Calculated properties

compound & symmetry & method & D(E) averaged from about 0.4 eV below to about 0.4 eV above E_F [states/eV per atom] & degree of spin polarisation around E_F [%] & maximum atom-resolved spin moment [μ_B] \\
\hline
Pt3CrTe8 & C2/m, No. 12 & vdW-DF-cx & 0.341 & -0.20 & 2.898 \\